Simulation summary

When interstitial hydrogen in amorphous SnO2 (structure 1, 156 atoms per cell) is calculated with DD-PBE0 + transition-state theory with r2SCAN prefactors (remark: a learned potential made the glass; the activation energy is too high, to judge by measurements on In-Ga-Zn oxides), the activation energy of the defect's diffusivity (charge +1, 100 to 400 °C) is 1.23 eV and the log10 of the diffusivity's Arrhenius prefactor in cm²/s (charge +1, 100 to 400 °C) is -1.6.
We ran RPBE on r2SCAN+rVV10 geometries on a shorted MIM capacitor with a wurtzite Al0.67Sc0.33N(0001) dielectric and Mo(110) electrodes (8 cation planes thick, ordered alloy with zigzag chains of the rarer cation, bcc Mo strained to fit the film, single domain, with Mg in place of all the outermost cations at its top interface, at the bottom electrode) (remark: the same calculation in r2SCAN+rVV10 missed its lab check; an interface reacted; includes any change in the interface's bonding) and found that its change in the electron barrier on polarization switching (pointing away from the electrode minus toward it) is -0.48 eV.
When an α-In2Se3-type monolayer of Al2SSe2 (S-Al-Se-Al-Se from the bottom) (the polar form is the one with its fourfold metal below, in a form with sixfold metals and the middle anion centred (AbCaB), on its own relaxed lattice) is calculated with PBEsol (remark: not checked against measurements), the energy relative to the polar form is 6.36 meV per 5-atom cell.
When wurtzite AlN with Y on 25% of the cation sites, with the dopants filling adjacent basal planes in turn (stress-free, Al36Y12N48 cell, uniform polarization reversal through the layered hexagonal structure) is calculated with HSE06 on r2SCAN+rVV10 geometries, the calculated band gap (at the transition state) is 2.6 eV.
We ran RPBE on r2SCAN+rVV10 geometries on a shorted capacitor of polar (Pca21) Hf0.5Zr0.5O2 (001) between Si-ended CoSi2(001) electrodes (8 cation planes thick, ordered alloy, fluorite-type CoSi2 strained to fit the film, abrupt single-domain model, polarization counted from cubic fluorite, with 1/2 F added for each outermost cation at its top interface) (remark: not checked against measurements; the electrode is strained by up to 5.1%; an electrode reconstructed; such voltages were far off in lab checks, mostly with the wrong sign) and found that its built-in voltage (top electron barrier minus bottom, at zero displacement field) is -0.01 V.
When one impact of a neutral 25 eV Ar atom on initially bare W(110) after adding 7.1 Cl per nm² (normal incidence, impact parameter 1.48 Å to Cl (1.9 Å above the top) and 0.57 Å to W (at the top), slab at 0 K, at the instant of peak force on the projectile) is calculated with r2SCAN molecular dynamics (remark: one trajectory, not a mean), the force on the projectile is 20.7 eV/Å, the distance from the projectile to the nearest W atom is 1.87 Å, the depth of the projectile (below the host's highest atom, negative above it) is -1.55 Å and the kinetic energy of the projectile is 5.95 eV.
When an In atom (bonded to 5 O; to 6 O without the defect; 2.56 Å from the defect) at an O vacancy (charge 0; the missing O was bonded to 4 In; nearest metals In at 2.0 Å, In at 2.0 Å, In at 2.5 Å, In at 2.6 Å and In at 3.3 Å) in amorphous In-Zn oxide (In:Zn = 2:1) is calculated with LAK on r2SCAN geometries (remark: such values missed their lab check, which had only other elements; a learned potential made the glass; it may ionize in a larger cell; includes a lasting rearrangement of the glass), the quadrupole coupling C_Q of ¹¹⁵In is -147 MHz.
We ran LAK on r2SCAN geometries on an O atom (bonded to 3 Ga at 1.81 to 2.00 Å) in amorphous gallium-zinc oxide (5:1 Ga:Zn) (defect-free, melt-quenched sample 6) (remark: such values missed their lab check; a learned potential made the glass) and found that its quadrupole coupling C_Q of ¹⁷O is 4.81 MHz.
We ran harmonic transition-state theory on r2SCAN+rVV10//rev-vdW-DF2 on Al(acac)(CH3)2* → Al(acac)(CH3)* + CH3* on Ni(111) (acac: acetylacetonate) (remark: the same calculation in rev-vdW-DF2 missed its lab check on barriers; DFT didn't follow the whole path) and found that its log10 of the backward rate constant in s⁻¹ (300 °C, per site at unit coverages) is 5.3 and its log10 of the reaction probability per collision from the gas (300 °C) is 0.0.
When one Ni adatom at the triangular-microfaceted B step of the Ag(111) surface is calculated with RPBE, the energy at the step's foot relative to the terrace is -0.563 eV.
When an In atom (bonded to 6 O; 3.77 Å from the defect) at an O vacancy (charge 0; the missing O was bonded to 3 In and 1 Zn; nearest metals In at 1.9 Å, Zn at 2.3 Å, In at 2.4 Å, In at 2.5 Å and Zn at 2.8 Å) in amorphous In-Ga-Zn oxide (In:Ga:Zn = 2:1:3) is calculated with r²SCAN (remark: not checked against measurements; a learned potential made the glass; it may ionize in a larger cell; with the core hole its sign may differ), the initial-state In 1s binding-energy shift (relative to its element's mean in the defect-free film) is 0.02 eV and the initial-state In 1s binding-energy shift (relative to the same atom without the defect) is -0.09 eV.
When a single Ir adatom on 3%-biaxially-tensile-strained monolayer WS2 is calculated with HSE06+D3(BJ)//r2SCAN+rVV10 (remark: the same calculation in r2SCAN+rVV10 missed its lab check on metal adatoms), the adsorption energy from the free atom (negative if bound) is -2.894 eV.
When an O vacancy with 2 N in place of 2 O beside it near the interface of SiO2 on the polar faces of GaN (interface 1 between GaN (Ga face, (0001)) and amorphous SiO2, 0.7 Å into the SiO2) is calculated with HSE06 (remark: one site in one model; the defect moves or rebonds away from this site; this method missed its lab check), the isotropic Ga-69 hyperfine coupling of the atom with the most spin (charge state -1) is 3063.3 MHz.
We ran PW6B95-D3(BJ)//ωB97X-D3(BJ) on the gas-phase ligand exchange Ru(acac)2(CO)2 + Al(CH3)2Cl → Ru(acac)Cl(CO)2 + Al(acac)(CH3)2 (acac: acetylacetonate) (remark: not checked against measurements) and found that its transition-state enthalpy at 298 K (relative to the separated reactants, singlet path, step 2 of 2) is -85.8 kJ/mol.
We ran r²SCAN on Sn interstitial in a-In2O3 (charge state +4, averaged over cells) (remark: a learned potential made the glass) and found that its Bader charge of Sn (at the start of migration) is 2.52 e, its net spin moment (at the start of migration) is 0.0 μB, its distance from Sn to its nearest atom (at the start of migration) is 2.01 Å and its strain energy of the glass (at the start of migration) is 7.29 eV.
We ran a mean-field microkinetic model on RPBE//rev-vdW-DF2 (worse than guessing on published processes) on thermal ALD Ir on Ir(111), pulse sequence Ir(CH2CHCH2)(CO)3 → NH3 → H2 (doses: 10 Pa for 2 s then 100 Pa for 10 s then 100 Pa for 10 s, with 5 s purges) (remark: this model missed its lab check; the model has no sink for the precursor's carbon, so any that stays limits growth; self-limited growth, with solid C favoured) and found that its net Ir growth per cycle (200 °C) is 1.9 atoms/nm².
We ran r2SCAN on r2SCAN+rVV10 geometries on a C atom (bonded to 2 H, C and S) of intact adsorbed BuSH on bare m-HfO2(-111) surface (θ = 0.76 nm⁻²) and found that its Bader charge of C (ground state) is -0.07 e, its Bader charge of C (with the core hole, counting its charge) is -1.06 e and its adsorbate's gain of Bader electrons with the core hole (which overstates the charge transfer) is 0.17.
We ran PBEsol ΔSCF on r2SCAN+rVV10 geometries on a surface Rh atom (bonded to 9 Rh, and to Cl of the adsorbate; level with the adsorbate-free surface's top heavy atom; one of 6 alike) beside the adsorbed product of the step TiCl3* → TiCl2* + Cl* (earlier: TiCl4 dissociates at its bond to Cl) on bare Rh(111) surface (θ = 1.01 nm⁻²) (remark: its lab check passed, but had no case like this; the product may have lower forms) and found that its core-level Rh 3d5/2 binding energy (from the Fermi level, calibrated to one measured line) is 306.90 eV and its core-level Rh 3d5/2 binding-energy shift (relative to the substrate's own line) is -0.32 eV.
We ran PBEsol ΔSCF on r2SCAN+rVV10 geometries on a surface Zn atom (bonded to 3 O, and to Cl of the adsorbate; 1.3 Å below the adsorbate-free surface's top heavy atom) beside reacted SiH2Cl2 (split into ClH2Si (on O) and Cl (on Zn)) on hydroxylated w-ZnO(0001) with a bridging OH coverage of 5.6 nm⁻² (θ = 0.92 nm⁻²) (remark: its lab check passed, but had no case like this; the slab has an unscreened polarization field; the slab's own field lowers the top's lines by roughly 0.2 eV against the substrate's; other products may be lower) and found that its core-level Zn 2p3/2 binding-energy shift (relative to the substrate's own line) is 0.29 eV.
When 2H-MoS2 (P63/mmc) with Sb on 6.25% of the S sites (2.3×10²¹ cm⁻³) (bulk layered crystal, periodic array of neutral dopants, at the undoped r2SCAN+rVV10 lattice, no spin-orbit coupling) is calculated with r2SCAN on r2SCAN+rVV10 geometries (remark: not checked against measurements; its carriers are neither clearly free nor bound), the calculated change in the band gap on doping (between the host-like band edges) is -0.172 eV.
We ran r²SCAN on an O atom (neighbours Zn at 1.87 Å (which has 3 O), Zn at 2.01 Å (4 O), Zn at 2.03 Å (3 O), Zn at 2.03 Å (5 O); 2.61 Å from the defect) at an O vacancy holding one H (charge +1; as H on metal; the missing O was bonded to 4 Zn; nearest metals Zn at 1.7 Å, Zn at 1.9 Å, Zn at 2.1 Å, Zn at 2.4 Å and Zn at 3.4 Å) in amorphous gallium-zinc oxide (1:2 Ga:Zn) (remark: such values missed their lab check; a learned potential made the glass) and found that its quadrupole coupling C_Q of ¹⁷O is -3.29 MHz and its field-gradient asymmetry η is 0.69.
We ran HSE06 on an O vacancy with added NH near the interface of amorphous HfO2 on amorphous InGa3Zn2O8 (0.2 Å into the amorphous HfO2 from interface 1) (remark: one site in one model; the passivant doesn't stay bonded at the defect) and found that its net spin moment (charge state +5) is 1 μB and its largest Hirshfeld spin of one atom, on N (charge state +5) is 0.49 μB.
When one impact of a neutral 50 eV Ar atom on (100) face of MgO with no adsorbed species (normal incidence (polar angle 0°), impact parameter 0.1 Å to the highest atom (O), 0.09 Å to top O and 0.10 Å to Mg 2.1 Å below the top, slab temperature 0 K, at the force maximum on the projectile) is calculated with r2SCAN molecular dynamics (remark: one trajectory, not a mean), the force on the projectile is 33.9 eV/Å, the distance from the projectile to the nearest O atom is 1.36 Å, the depth of the projectile (below the host's highest atom, negative above it) is -0.94 Å and the kinetic energy of the projectile is 22.73 eV.
When a single Al adatom on monolayer 1T-HfS2 is calculated with transition-state theory on PBEsol with r2SCAN+rVV10's prefactor (remark: the same calculation in r2SCAN+rVV10 missed its lab check on barriers), the rate per path of hopping in the easiest direction (25 °C) is 4.3e+08 s⁻¹, the rate per path of hopping in the easiest direction (100 °C) is 2.6e+09 s⁻¹, the rate per path of hopping in the easiest direction (250 °C) is 2e+10 s⁻¹ and the rate per path of hopping in the easiest direction (400 °C) is 6.1e+10 s⁻¹.
When AlSb (F-43m) with Ge replacing 1.56% of the Sb atoms (2.7×10²⁰ cm⁻³) (neutral dopant repeated periodically, cell clamped at the dopant-free r2SCAN+rVV10 lattice, SO coupling ignored) is calculated with TASK on r2SCAN geometries (remark: the same calculation in HSE06 missed its lab check), the calculated change in the band gap on doping (between the host-like band edges) is -0.028 eV.
We ran r2SCAN+rVV10 on the removal of one surface atom as H2O(g) on hydroxylated β-Ga2O3(010) (5.8 terminal and 5.8 bridging OH/nm²) after adsorption of 5.8 HF/nm² (A = 1.37 nm² per surface cell) (remark: not checked against measurements; an upper bound; the starting surface has a lower form) and found that its removal energy (at the easiest site found, with any ligands taken from the surface) is 0.98 eV.
When a zirconium-for-aluminum substitution complexed with a calcium-for-aluminum substitution (Zr_Al–Ca_Al) in α-Al2O3 (charge +1, spin 1/2, about C1 symmetry, nucleus: Al with 6 O at 1.85 to 1.98 Å, 1.87 Å from the atom with the most spin) is calculated with HSE06, the net spin on the atom (in its Voronoi cell) is -0.004 electrons, the net s spin on the atom (in its PAW sphere) is -0.001 electrons, the net p spin on the atom (in its PAW sphere) is -0.003 electrons and the net d spin on the atom (in its PAW sphere) is -0.001 electrons.
When Ti diffusion in the Al bulk is calculated with RPBE (remark: the same calculation in r2SCAN missed its lab check), the migration barrier of the pair of substitutional Ti and a vacancy on Al sites is 1.49 eV.
When oxygen vacancy in amorphous In–Sb–O (In:Sb = 5:1) (avg. over sites) is calculated with r²SCAN (remark: a learned potential made the glass; not checked against measurements; the RPA puts such levels lower in energy; some of its traps are shallow in r2SCAN, and may ionise in a larger cell; leaves out sites that trap nothing; at some sites another trap is over 1 eV lower), the transition level below conduction band (+2/0) is -0.55 eV, the transition level below conduction band (+2/0, after any downhill hop at each charge) is -0.77 eV and the transition level below conduction band (+2/0, with both charges kept at one site) is -0.40 eV.
We ran r²SCAN on a free-standing (111) slab, 0.65 nm thick, of cubic HfN in Fm-3m, cubic (5 atomic layers, Hf-terminated on both sides, T = 300 K, transport along [1-21]) (remark: not checked against measurements; magnetic here, unlike the bulk, perhaps spuriously) and found that its ballistic conductance per width is 4.66 G₀/nm, its ballistic conductance per cross-sectional area is 0.555 ×10¹⁵ S/m², its ratio to the bulk's ballistic conductance per area is 0.480, its ratio to the bulk's conductivity (at the same constant relaxation time) is 0.177 and its share of the ballistic conductance in the majority spin channel is 28 %.
We ran optB88-vdW//rev-vdW-DF2 on the reaction Ru(Me-amd)2(CO)2* → Ru(CH3NC(CH3)NCH2)(Me-amd)(CO)2* + H* on Al-terminated RuAl(100) precovered with 14.9 Al per nm² (1.61 nm² cell, Me-amd: N,N'-dimethylacetamidinate) (remark: the same calculation in rev-vdW-DF2 missed its lab check on clean surfaces' barriers; the surface itself rearranges; the layer is metastable) and found that its activation barrier from the adsorbed reactant is 1.54 eV and its energy of the transition state relative to the gas-phase reactant is -0.99 eV.
When an O atom (neighbours In at 2.05 Å (which has 6 O), In at 2.12 Å (6 O), In at 2.17 Å (6 O), In at 2.65 Å (5 O); 2.75 Å from the defect) at an O vacancy (charge 0; the missing O was bonded to 2 In and 1 Ga; nearest metals In at 1.6 Å, Ga at 1.7 Å, In at 2.6 Å, In at 3.3 Å and In at 3.6 Å) in amorphous indium-gallium oxide (2:1 In:Ga) (spectral broadening 1 eV, measured ZnO peak used as the energy calibration standard) is calculated with r2SCAN with half a core hole (remark: not checked against measurements; a learned potential made the glass), the peak cross-section of the O K-edge absorption (1st of 3 peaks) is 1.12 Mb, the peak cross-section of the O K-edge absorption (2nd of 3 peaks) is 0.71 Mb and the peak cross-section of the O K-edge absorption (3rd of 3 peaks) is 0.87 Mb.